DFT results

| compound | system | functional | remark | result |
|---|---|---|---|---|
| reaction dmpd* → CH3C(CH)CHC(CH2)CH3* + H* on Ru(0001) | dmpd: 2,4-dimethylpentadienyl | rev-vdW-DF2 | - | TS C···H distance (bond cleavage) 1.56 Å; imaginary frequency of the transition state (magnitude, rigid slab) 829 cm⁻¹; net Bader charge of the adsorbate at the transition state -0.71 e; ZPE(TS) − ZPE(reactant state) -0.13 eV |
| surface reaction CH₃CH₂C(O)CHCCHCH(ads) + O(ads) → CH₃CH₂C(O)CHCCHC(ads) + OH(ads) on Ir(211) | - | rev-vdW-DF2 | - | TS C···H distance (bond cleavage) 1.28 Å; d_TS(H-O), forming bond 1.28 Å; imaginary frequency of the transition state (magnitude, rigid slab) 1254 cm⁻¹; net Bader charge of the adsorbate at the transition state -1.41 e; ZPE(TS) − ZPE(reactant state) -0.13 eV |
| reaction Mo((CH3)3CN)2(N(CH3)2)2* → Mo((CH3)3CN)2(CH3NCH2)(N(CH3)2)* + H* on Mo(110) precovered with 3.4 C2H5 per nm² | surface cell area 1.75 nm² | rev-vdW-DF2 | the layer rearranges into a higher form than its reference, and a lower one may exist | TS C···H distance (bond cleavage) 1.58 Å; imaginary frequency of the transition state (magnitude, rigid slab) 926 cm⁻¹; net Bader charge of the adsorbate at the transition state -1.92 e; ZPE(TS) − ZPE(reactant state) -0.17 eV |